Computed values

PtNiGe [#38] | DFT-PBEsol | density of states within about 0.2 eV of the Fermi energy: 0.268 states/eV per atom
La$_{3}$Sc$_{2}$N$_{5}$ [#12], ε$_{biax}$ = +1.5% in the (001) plane | MACE-MPA-0+D3(BJ) (machine-learned potential) | strain energy per atom: 5.576 meV atom⁻¹ | average in-plane normal stress (+ tensile, − compressive): 3.788 GPa
CsCl-type LuCd [#221] | DFT-PBEsol | density of states within about 0.2 eV of the Fermi energy: 0.800 states/eV per atom | Fermi velocity averaged over the Fermi surface: 4.615 10⁵ m/s
CaCo$_{2}$O$_{4}$ [#63] | PET-OMat-S (machine-learned potential) | energy per atom referenced to the Pnma structure: 64.70 meV atom⁻¹
ordered Na$_{0.5}$Li$_{2.5}$P [#156], ε$_{biax}$ = +1% in the (0001) plane | DFT-PBEsol | volume per atom: 16 Å³/atom
TiWAl$_{2}$Co$_{2}$ [#44] | DFT (r2SCAN) | density of states within about 0.2 eV of the Fermi energy: 1.127 states/eV per atom
Ge$_{2}$SiN$_{4}$ [#9], -4.5% (010) biaxial strain, out-of-plane dimension fixed | DFT-PBEsol (remark: doubtful) | effective mass of electrons: 0.57 m₀
Cs$_{2}$Pb$_{2}$Br$_{3}$I$_{3}$ [#47], pressurized to 0.5 GPa | DFT-PBE | m$_{h}$* (harmonic average over directions): 0.108 m₀
TiTaCSi [#160], pressurized to 4.5 GPa | DFT (LDA) | calculated bandgap: 0.0 eV
Mg3SeTe2 [P3m1] | DFT (r2SCAN) | calculated bandgap: 2.5 eV
MoAg [#65], ε$_{biax}$ = +2% in the (100) plane | DFT (r2SCAN) | density of states within about 0.2 eV of the Fermi energy: 0.675 states/eV per atom | Fermi velocity averaged over the Fermi surface: 5.764 10⁵ m/s | strain energy per atom: 1.737 meV atom⁻¹ | average in-plane normal stress (+ tensile, − compressive): 0.996 GPa
In$_{7}$P$_{5}$As$_{2}$ [#160], ε$_{biax}$ = +0.5% in the (0001) plane | PBE+D3(BJ) | volume per atom: 27 Å³/atom